Calculated properties

## Aurivillius-phase strontium bismuth tantalate (Cmc2₁), Nb at the Bi position
DFT-HSE06 results
remark: this charge state isn't settled
r_min(Nb–O), charge state q = +2: 1.79 Å
displacement of Nb from the lattice site in charge state +2: 0.51 Å

## WO3 (P21/c), Nb on W's site
DFT-r2SCAN results
remark: this charge state isn't settled
r_min(Nb–O), charge state q = +2: 1.83 Å
displacement of Nb from the lattice site in charge state +2: 0.50 Å
r_min(Nb–O), charge state q = -1: 1.81 Å
displacement of Nb from the lattice site in charge state -1: 0.05 Å